Formula, Symmetry, Case, Method, Result
CaTiF6, Fm-3m, -1% uniaxial strain along [110], DFT (PBEsol), "energy relative to the unstrained cell 0.187 meV/atom; uniaxial stress, positive in tension -0.344 GPa"
AlN, "Fm-3m, cubic", shear strain of +1.2% between the [110] and [001] directions, DFT (PBEsol), energy relative to the unstrained cell 1.164 meV/atom; shear stress 3.760 GPa
Cu2InGaS4, "I-4, tetragonal", under uniaxial strain of -0.75% in the [110] direction, DFT (LDA), "energy relative to the unstrained cell 0.312 meV/atom; uniaxial stress, positive in tension -0.701 GPa"
Pb2CdS3, "Immm, orthorhombic", "biaxial ε∥ = +4.5%, (001) plane", PET-MAD-S 1.6 (machine-learned potential), "energy relative to the unstrained cell 29.62 meV/atom; mean in-plane stress, positive in tension 4.109 GPa"